NaCo2(SeO4)2(OH)·H2O in Cm by r2SCAN+U => electrons per atom (filled shells, Co 3d) 7.2, band centre from the valence band top (filled shells, Co 3d) -2.36 eV, electrons per atom (filled shells, H 1s) 0.3, band centre from the valence band top (filled shells, H 1s) -7.53 eV, electrons per atom (filled shells, Se 4p) 1.4, band centre from the valence band top (filled shells, Se 4p) -6.42 eV